Calculated properties

- ZrSiO₄ (zirconium(IV) silicate) (F-43m), (1 1 0) face, 8.8 Å film: DFT-PBE mean nearest-neighbour distance 1.681 Å, slab thickness d between the centres of the outermost atoms 8.729 Å, smallest interatomic separation 1.549 Å